| Compound | Case | Method | Remark | Result |
|---|---|---|---|---|
| rutile (titanium(IV) oxide) | Rh dopant on a Ti site, charge +1, spin 1, about Cs symmetry, nucleus: O with 1 Rh at 1.96 Å and 2 Ti at 1.96 to 2.00 Å, 1.96 Å from the atom with the most spin, mean of 4 alike | DD-PBE0 on HSE06 geometries | - | isotropic ¹⁷O hyperfine coupling a -3.62 MHz; axial ¹⁷O hyperfine coupling b (A∥ = a + 2b) -8.12 MHz; quadrupole coupling eQVzz/h of ¹⁷O -5.04 MHz; net spin on the atom (in its Voronoi cell) 0.089 electrons |
| aqueous cleavage of the Si-H bond of Si(OSiH3)3-H (a cluster model of silicon's native oxide) by water (helped by ethylenediamine) | microsolvated by 3 extra waters, 1 mol/L etchant, associative route | r²SCAN-D4/SMD//B3LYP-D4 | this method missed its lab check | Gibbs energy barrier at 25 °C (largest rise from the reactants or any minimum reached first) 53.6 kJ/mol; log10 of the Eyring rate per bond in s⁻¹ (25 °C, 1 mol/L of etchant) 3.4 |
| amorphous indium zinc oxide with an atomic In:Zn ratio of 1:1 | O atom (bonded to 3 In and 1 Zn; 3.36 Å from the defect) at an O vacancy with one H 2.3 Å away (charge -1; as H on metal; the missing O was bonded to 1 In and 3 Zn; the metals nearest to the vacant site are In at 1.5 Å, Zn at 1.7 Å, Zn at 1.9 Å, Zn at 2.4 Å and Zn at 3.4 Å) | HSE06 on r²SCAN geometries | such values missed their lab check; a learned potential made the glass; it may ionize in a larger cell; metals trap two of the electrons, and in HSE06 such forms are almost never as stable as charge +1 | quadrupole coupling C_Q of ¹⁷O -1.63 MHz |
| reaction Co(CO)3(NO)(g) + 4 SiH3Cl(g) → CoSi2(s) + 2 SiCl2(g) + 3 CO(g) + 6 H2(g) + NO(g) | - | ωB97M-V with measured sublimation enthalpies and rev-vdW-DF2's formation energy of the solid | this method missed its lab check | reaction enthalpy at 298 K 1.55 eV |